Computed values

Q: What does GGA-PBEsol give for Ti2ZnGe3 (Amm2) (+2% biaxial strain in the (100) plane, other dimensions held)?
A: The min. optical phonon freq. at Γ (imag. as negative) is 82.16 cm⁻¹.

Q: What does GFN1-xTB (tight binding) give for HfTi4C4 (I4/m)?
A: The min. optical phonon freq. at Γ (imag. as negative) is 113.5 cm⁻¹.

Q: What does GGA-PBEsol give for PbMn3 (Fm-3m) (lattice parameters set to Mn3Ge values) (remark: doubtful)?
A: The min. optical phonon freq. at Γ (imag. as negative) is 230.5 cm⁻¹.

Task: estimate the GGA-PBEsol result for CdAgCaSi2 (I-4m2).
Answer: min. optical phonon freq. at Γ (imag. as negative) 88.19 cm⁻¹

Q: What does MACE-MPA-0 (machine-learned potential) give for ZnNiBaF6 (P312)?
A: The min. optical phonon freq. at Γ (imag. as negative) is 77.47 cm⁻¹.

Task: estimate the GGA-PBEsol result for TiNH (F-43m).
Answer: min. optical phonon freq. at Γ (imag. as negative) -186.5 cm⁻¹

Q: What does r²SCAN give for GaAl2Sb3 (I-4m2) (at 1 GPa)?
A: The min. optical phonon freq. at Γ (imag. as negative) is 62.08 cm⁻¹, the average lattice thermal conductivity at room temperature is 41.84 W m-1 K-1, the κL perpendicular to c at room temperature is 44.07 W m-1 K-1 and the average κL at room temperature (isotopically pure) is 42.79 W m-1 K-1.

Q: What does GGA-PBEsol give for InCu3C (Pm-3m)?
A: The min. optical phonon freq. at Γ (imag. as negative) is 51.46 cm⁻¹.

Q: What does GGA-PBEsol give for Bi2Sn2ZrTi (P4mm)?
A: The min. optical phonon freq. at Γ (imag. as negative) is 67.30 cm⁻¹.

Task: estimate the r²SCAN result for MgIn2SnAs4 (I-42m) (at 1 GPa).
Answer: min. optical phonon freq. at Γ (imag. as negative) 58.66 cm⁻¹

Q: What does r²SCAN give for ZrZnCu2Se4 (I-42m) (+4.5% [001]/[100] shear strain)?
A: The min. optical phonon freq. at Γ (imag. as negative) is 50.84 cm⁻¹.

Q: What does optPBE-vdW give for dihafnium sulfide (P63/mmc) (-1.2% uniaxial strain parallel to [11-20])?
A: The min. optical phonon freq. at Γ (imag. as negative) is 75.09 cm⁻¹.

Q: What does PET-OMat-S (machine-learned potential) give for β-hafnium molybdate (+3% uniaxial strain parallel to [100])?
A: The min. optical phonon freq. at Γ (imag. as negative) is 62.18 cm⁻¹.

Task: estimate the Stillinger-Weber (force field) result for ZnCd3Se3Te (Cm) (-0.75% uniaxial strain parallel to [100]).
Answer: min. optical phonon freq. at Γ (imag. as negative) 65.49 cm⁻¹

Task: estimate the LDA result for SnCsH (Ama2) (+2.25% [010]/[100] shear strain).
Answer: min. optical phonon freq. at Γ (imag. as negative) 44.53 cm⁻¹

Task: estimate the HSE12 result for Ni2BaP2 (I4/mmm) (+2.4% equibiaxial strain in (001)).
Answer: min. optical phonon freq. at Γ (imag. as negative) -74.53 cm⁻¹

Task: estimate the r²SCAN result for cesium magnesium bromide (P63/mmc).
Answer: min. optical phonon freq. at Γ (imag. as negative) 33.21 cm⁻¹

Task: estimate the r²SCAN result for GaAl2BSb4 (P3m1) (remark: metallic, and in good metals electrons carry most of the heat; the lattice part leaves out scattering by electrons, so may be too high).
Answer: min. optical phonon freq. at Γ (imag. as negative) 41.41 cm⁻¹, average lattice thermal conductivity at room temperature 18.09 W m-1 K-1, κL perpendicular to c at room temperature 19.94 W m-1 K-1 and average κL at room temperature (isotopically pure) 18.60 W m-1 K-1

Q: What does GGA-PBEsol give for Sr2HfO3F2 (P4/nmm)?
A: The min. optical phonon freq. at Γ (imag. as negative) is -25.14 cm⁻¹, the average ε∞ is 3.260, the long-wavelength index of refraction (isotropic average) is 1.806 and the birefringence (ne − no) is -0.066.

Q: What does r²SCAN give for VNbO5 (Pmn21) (under biaxial strain of +2.4% in the (001) plane, other dimensions fixed)?
A: The min. optical phonon freq. at Γ (imag. as negative) is -71.19 cm⁻¹, the average ε∞ is 4.843 and the long-wavelength index of refraction (isotropic average) is 2.201.

Q: What does GGA-PBEsol give for NbNi2Si2 (I4/mmm)?
A: The min. optical phonon freq. at Γ (imag. as negative) is 161.2 cm⁻¹.

Task: estimate the r²SCAN result for Au3CaB (P4mm).
Answer: min. optical phonon freq. at Γ (imag. as negative) 33.72 cm⁻¹

Task: estimate the GGA-PBEsol result for Zn3Ag2 (R-3m).
Answer: min. optical phonon freq. at Γ (imag. as negative) 92.10 cm⁻¹

Task: estimate the PET-MAD-S 1.6 (machine-learned potential) result for Nb2GaAlO8 (Cm).
Answer: min. optical phonon freq. at Γ (imag. as negative) 113.7 cm⁻¹